formula	space group	case	method	calculated band-gap energy [eV]	observed
IrPtSi2	#31	-	LAK	0.00	-
Ba2SrSn3O9	#65	-	HSEsol	2.16	-
Mg2HfSiO6	#146	-	GGA-PBE	5.00	-
BN	F-43m	+1% biaxial strain in the (001) plane	HSE06@PBE	5.59	unstrained BN (cubic, F-43m): band gap 6.0 eV